Simulation summary

optB88-vdW//rev-vdW-DF2 run on NiCp adsorbed on Al/Ni-terminated NiAl(110) (remark: the same calculation in rev-vdW-DF2 missed its lab check) finished: reaction energy of formation from solid nickel, gaseous CH4 and gaseous H2 = 4.93 eV